Crystal & Space group & Case & Theory & Remark & Result \\
\hline
WC & P-6m2 & free-standing 1.28 nm thick (0001) film, 9 atomic layers, both faces W-terminated, 300 K, current along [1-100] & RPBE on rescaled r2SCAN geometries & not checked against measurements & ballistic conductance per unit width G/W 6.65 G₀/nm; ballistic conductance per unit cross-sectional area 0.401 ×10¹⁵ S/m²; ballistic conductance per unit area relative to bulk 1.46; (σ/τ)/(σ/τ)_bulk at equal constant τ 1.48 \\
OH at the S site of a free-standing CdI2-type (1T) SnS2 monolayer & - & - & HSE06 & a shallow level, mostly set by the cell's size; depends on the cell's size; such values missed their lab check & transition level ε(0/+1) measured from the VBM 2.09 eV; transition level ε(0/+1) measured down from the CBM 0.43 eV; (+1/0) transition level referenced to vacuum -5.35 eV \\
one Au atom on free-standing monolayer 1H-MoSe2 with O in place of one Se of the upper face & - & where it lands from above & r2SCAN+rVV10 & this method missed its lab check & atom height above the monolayer mid-plane 3.59 Å \\
an isolated pair of neutral Cr and I atoms & - & lowest electronic state found, relative to the separate atoms & scalar-relativistic CCSD(T) & not checked against measurements & interaction energy at a separation of 1.6 Å 13.58 eV; interaction energy at a separation of 1.8 Å 4.207 eV; interaction energy at a separation of 2 Å -0.212 eV; interaction energy at a separation of 2.2 Å -2.149 eV \\
c-elemental silicon & - & arsenic at an interstitial site, net spin moment: 1 μB for charge 0, 0 μB for charge -1 & r2SCAN & such values missed their lab check & Franck–Condon shift dFC in charge state 0, from the geometry of charge state -1 0.10 eV; Franck–Condon shift dFC in charge state -1, from the geometry of charge state 0 0.11 eV \\
a-InGaZnO4 (cooling rate 270 K/ps) & - & O atom (bonded to 2 In and 2 Ga at 1.88 to 2.55 Å), no defects, quench #3 & HSE06 on r2SCAN geometries & such values missed their lab check; a learned potential made the glass & ¹⁷O quadrupolar coupling constant C_Q 3.43 MHz \\
reaction MoOCl4(g) + 3 HCOOH(g) → Mo(s) + 3 CO2(g) + 4 HCl(g) + H2O(g) & - & - & CCSD(T) with measured sublimation enthalpies & - & ΔH_rxn(298 K) -1.29 eV \\
amorphous In-Ga oxide (In:Ga = 1:2) & - & In atom (neighbours O at 2.11, 2.15, 2.20, 2.31 and 2.63 Å; H at 1.75 Å; nearest metal Ga at 3.10 Å; 1.75 Å from the defect) at interstitial H (charge -1; as H on metal; nearest metals In at 1.8 Å, In at 2.0 Å, Ga at 2.8 Å, In at 3.0 Å and In at 3.6 Å) & r2SCAN & such values missed their lab check, which had only other elements; a learned potential made the glass; usually not the lowest form at this charge; includes a lasting rearrangement of the glass; the sign means little, as η is near 1 & QCC C_Q for In-115 -368 MHz; electric-field-gradient (EFG) asymmetry η 0.95 \\
aqueous half-reaction [Sn(C2O4)(OH)4]²⁻ + 2 H⁺ + 2 e⁻ ⇌ [Sn(C2O4)(OH)2]²⁻ + 2 H2O & - & ligand, in any protonation state: oxalate & r2SCAN-D4/SMD//B3LYP-D4 with no outer waters & the same calculation in ωB97M-V/SMD missed its lab check; the method's mean absolute error on like measurements is 0.26 V & standard reduction potential vs. SHE -0.05 V \\
interstitial H at the Σ5 (310)[001] symmetric tilt grain boundary in fluorite CoSi2 & - & 1.12 at/nm² of solute & r2SCAN & not checked against measurements; a lower structure may exist & segregation energy from the same sort of site in bulk CoSi2 (negative if bound) at the most stable site -0.84 eV \\
gaseous GaH2(NH2)⁺ & - & doublet, cation of: amidodihydridogallium & ωB97X-D3(BJ) & - & central atom–ligand distance d(Ga–H) 1.532 Å; R_Ga–N 2.044 Å; angle subtended at Ga by two H atoms 149 degrees; angle subtended at Ga by H and N 106 degrees \\
the aqueous cleavage of the Si-C bond of Si(OH)F2-CH3 (a cluster model of a low-k organosilicate) by acid hydrolysis with H3O⁺ & - & 3 further explicit waters, etchant at 1 mol/L, an alternative to the lowest path found, associative path & ωB97M-V/SMD//B3LYP-D4 & this method missed its lab check; probably too high, as the hydronium must stay beside the bond & ΔG‡(25 °C, largest rise from reactants or any earlier minimum) 194.5 kJ/mol \\
amorphous gallium-zinc oxide (1:1 Ga:Zn) & - & O vacancy holding one H (charge 0; as H on metal; the missing O was bonded to 2 Ga and 1 Zn; nearest metals Ga at 1.8 Å, Zn at 2.0 Å, Ga at 2.9 Å, Zn at 3.0 Å and Zn at 3.1 Å) & r2SCAN & not checked against measurements; a learned potential made the glass; this form is never the stable one in HSE06 & standard deviation of the complete electron paramagnetic resonance line shape from hyperfine coupling to indium, gallium and hydrogen nuclei 91.7 mT; residual In, Ga and H hyperfine-induced ESR width without the dominant nucleus (SD of the full spectrum about its centre) 5.7 mT; fractional spin participation ratio in a supercell of approximately 160 atoms 0.041 \\
atomic Cl adsorbed on fluorinated bixbyite In2O3(111), with 3.4 bridging F per nm² & - & adsorbate surface density 0.56 × 10¹⁸ m⁻² & r2SCAN+rVV10 & the gap nearly closes, so it's sensitive to the cell and method & shortest interfacial Cl-In bond, adsorbate Cl to substrate In 2.79 Å \\
SiHN(C(CH3)(NCH3))(CH3)(ad) on the nickel (111) crystal face & - & - & rev-vdW-DF2 & this method missed its lab check & formation energy relative to CH4(g), NH3(g), SiH4(g) and H2(g) 2.01 eV \\
atomic Cl adsorbed on bare hexagonal La2O3(0001) & - & adsorbate surface density 0.83 × 10¹⁸ m⁻² & r2SCAN+rVV10 & not checked against measurements & E_slab+ads − E_slab − E_ads,free -1.90 eV; adsorption energy relative to ½ Cl2 -0.59 eV \\
otherwise H-covered Si(001)-2×1 & - & reaction GeCl4(g) → GeCl3* + Cl* (dissociative adsorption; GeCl3 goes to the Ge atom and Cl to the Si atom) at the two atoms of one dimer (bare Si and bare Ge), 2.36 nm² cell & RPBE//r2SCAN+rVV10 & r2SCAN+rVV10 missed its lab check on barriers & barrier height referenced to the adsorbed state 0.16 eV; ΔETS with reactants at infinite separation as reference 0.37 eV; activation energy of the reverse reaction 2.26 eV; overall energy barrier (largest rise from any state to a later one) 0.37 eV \\
single Au adatom on clean GaAs(110) & - & unreacted with the surface & rev-vdW-DF2 & the same calculation in r2SCAN+rVV10 missed its lab check & E_bind vs. free atom (> 0 if bound) 2.25 eV \\
Mo on free-standing graphene with a 21.8° tilt GB (5-7 defects) & - & - & HSE06+rVV10 on r2SCAN+rVV10 geometries & the same calculation in r2SCAN+rVV10 missed its lab check & binding energy at the global-minimum site with respect to the free atom, positive if bound 0.69 eV; ETS − E_free atom for penetration through the sheet 4.53 eV; energy change from an adatom on the pristine sheet to the most stable site -0.42 eV; saddle-point energy for permeation through the sheet, relative to an adatom on the pristine sheet 4.80 eV \\
Re2Al & #139 & Re–Al vacancy pair & PBEsol + transition-state theory with r2SCAN vibrations & the same calculation in r2SCAN missed its lab check on diffusion in compounds; a lower path may exist & log₁₀(Dd / cm² s⁻¹) of the defect itself at 300 °C, perpendicular to the c axis -21.0 \\
unsupported (-111) nanosheet comprising 5 cationic layers of m-HfO2 (P21/c) & - & ε∥ = -1.5% (biaxial), no surface passivation & r2SCAN+rVV10 & not checked against measurements & effective coordination number (ECoN) of cation layer 1, counted from the surface (average of the two surfaces) 5.9; effective coordination number (ECoN) of cation layer 2, counted from the surface (average of the two surfaces) 6.8; effective coordination number (ECoN) of cation layer 3, counted from the surface (average of the two surfaces) 6.8 \\
gaseous AlCl2(NiPr2)⁺ & - & doublet, cation of: dichloro(diisopropylamido)aluminium & ωB97X-D3(BJ) & - & zero-point vibrational energy 5.408 eV \\
Cr–Pt pair (neutral atoms, isolated) & - & lowest-energy electronic solution found, classical scattering integral over the repulsive part of the pair potential, energy as ECM & scalar-relativistic r2SCAN & not checked against measurements & cross section for momentum transfer at an energy of 100 eV 4.13 Å²; cross section for momentum transfer at an energy of 300 eV 2.70 Å²; cross section for momentum transfer at an energy of 1000 eV 1.57 Å²; cross section for momentum transfer at an energy of 3000 eV 0.861 Å² \\
gas-phase reaction Hf(OH)4 → Hf(OH)3 + OH & - & - & PBE0-D3(BJ) & not checked against measurements & BDE at 298 K 521.2 kJ/mol; entropy change of the reaction at 298 K and 1 bar 128 J/(mol K) \\